First-principles data

monoclinic calcium magnesium nitride Ca7Mg2N6 in C2/m, no. 12, oxygen on the nitrogen site (ON) (5-fold site), 1/12 substitution; GGA-PBEsol; total magnetic moment per cell: 0.944 μB; maximum site-projected spin moment: 0.039 μB
Li2Nb2Se3S in P3m1, Hf substituting for Nb (next to 3 S and 3 Se), 1 in 8; rev-vdW-DF2 (remark: doubtful: it includes the strain energy of another functional's geometry); ΔE_sub: -0.82 eV
orthorhombic Zr-In compound Zr5In in Cmmm, no. 65; GGA-PBEsol; mean atomic volume: 21.9 Å³/atom
hexagonal Hf2N2Se in P63/mmc, no. 194; MS-PBEl; directional harmonic mean hole mass ⟨1/mh*⟩⁻¹: 0.396 m_0
BaAg2GaGe in P4/nmm, (100) surface, 4.5 Å film; HSE; work function: 3.00 eV
orthorhombic francium rubidium bromide Fr4RbBr5 in Immm, no. 71, (100) surface, d_slab = 7.7 Å; HSE; computed lowest direct bandgap: 4.266 eV
Sc3IrGa5 in P-62m, (10-10) surface, 17.1 Å film; r²SCAN; γ_surf: 1.62 J m⁻²
tetragonal Mg-Y compound Mg3Y2 in P4/mmm, no. 123; GGA-PBEsol; compression modulus: 43 GPa
trigonal tantalum tungsten nitride TaWN in P31m, no. 157, (10-10) surface, d_slab = 9.0 Å; optB88-vdW; work function: 4.48 eV
InGa3Sb4 in Pm; r²SCAN; computed energy gap between occupied and unoccupied states: 0.000 eV
In3AlAs4 in P3m1, (11-20) surface, 6.3 Å film; LDA; CBM depth below vacuum: 4.39 eV
tetragonal Mn-Fe-Co-Ni compound MnFe3CoNi in P4mm, no. 99, (110) surface, d_slab = 5.2 Å; r²SCAN (remark: doubtful); work function: 4.61 eV
tetragonal V-Cu compound V3Cu2 in I4/mmm, no. 139, nickel on the copper site (Ni_Cu), 1/10 substitution; LDA; DOS within ~0.4 eV of EF: 0.826 states/eV per atom
rhombohedral Mg2Zn3S3Te2 in R3m, no. 160; GGA-PBEsol (remark: without LO-TO splitting); highest phonon wavenumber at q = 0 (without LO–TO splitting): 357 cm⁻¹
orthorhombic Ta-Mo-Co-Al compound TaMoCo5Al in Amm2, no. 38, neutral cobalt-on-molybdenum antisite (CoMo), 32-site supercell; HSE (remark: doubtful: the cells may be in different spin or electronic states, so their differences needn't come from the stated change); DOS within ~0.4 eV of EF: 0.380 states/eV per atom; degree of spin polarisation around EF: 10.82 %; total magnetic moment per cell: 31.82 μB
monoclinic Hf-V compound HfV5 in P2/m, no. 10; PET-OMAD-S (machine-learned potential); VRH shear modulus G: 28.18 GPa; aggregate Young's modulus Y (VRH): 79.44 GPa; isotropic Poisson ratio (VRH): 0.410; vL (polycrystal): 4.681 km/s; polycrystalline transverse sound velocity: 1.832 km/s; θD from elastic constants: 254.8 K
VTaCSe2, Br substituting for Se (next to 3 Ta) in a sheet, 12.5% Br; LDA (remark: doubtful); work function: 4.69 eV
hexagonal zirconium titanium antimonide ZrTi6Sb6 in P6/mmm, no. 191, hafnium on the titanium site (HfTi), 1/12 substitution; PET-OMat-S (machine-learned potential); ΔE_sub: 0.37 eV
TiVO4 in C2221, (110) surface, 4.6 Å film; PBEsol+DMFT; computed bandgap energy: 0.00 eV
orthorhombic palladium telluride Pd3Te2 in Ibam, no. 72, (010) surface, d_slab = 16.4 Å; r²SCAN; work function: 4.66 eV
trigonal Zr2Pt4S6AsSe5 in P3m1, no. 156, middle dopant pair; rVV10 (remark: doubtful: the result may have an error that comes from the set-up or the analysis); pairwise interaction energy ΔE_int (positive = repulsive): -0.048 eV
tetragonal Ca-Rh-Ga compound CaRhGa3 in I4mm, no. 107, (100) surface, d_slab = 6.3 Å; r2SCAN+rVV10; DOS within ~0.2 eV of EF: 0.614 states/eV per atom
trigonal strontium magnesium fluoride SrMg2F6 in P-31m, no. 162, (11-20) surface, d_slab = 7.9 Å; HSEsol; ionization energy: 9.94 eV
tetragonal BaCaAsF in P4/nmm, no. 129, (100) surface, d_slab = 9.4 Å; r²SCAN; CBM depth below vacuum: 1.75 eV
rhombohedral Ba-Ni-Cu compound BaNiCu2 in R3m, no. 160, neutral copper-on-nickel antisite (CuNi), 32-site supercell; GGA-PBEsol; DOS within ~0.4 eV of EF: 0.573 states/eV per atom
trigonal Sn2Pt3S3Se7 in P3m1, no. 156, neutral interstitial platinum (Pt_i), 45-site supercell; r²SCAN (remark: doubtful: the cells may differ in a second way, such as a distortion that only some of them made, so their differences needn't come from the stated change); DOS within ~0.4 eV of EF: 0.180 states/eV per atom
hexagonal niobium palladium silicide NbPdSi in P-62m, no. 189, (10-10) surface, d_slab = 14.8 Å; HSE12s; work function: 4.30 eV
monoclinic lanthanum cobalt carbide LaCoC in P21/c, no. 14, (010) surface, d_slab = 9.3 Å; r²SCAN; computed bandgap energy: 0.00 eV
trigonal AgInP2Se6 in P-31c, no. 163, isolated sheet, 2-layer; r2SCAN+D3(BJ); ionization energy: 5.62 eV
tetragonal Nb-Zn-Ga compound NbZnGa in P4/nmm, no. 129, (100) surface, d_slab = 9.2 Å; optB88-vdW; work function: 4.17 eV
Sc2GaAlN4 in Pm, neutral Al interstitial, 32-atom cell, from the pure elements; r2SCAN+D3(BJ); E_form: 3.87 eV
rhombohedral GaSF in R3m, no. 160, isolated sheet, 1L nanosheet; HISS (remark: doubtful); CBM depth below vacuum: 2.86 eV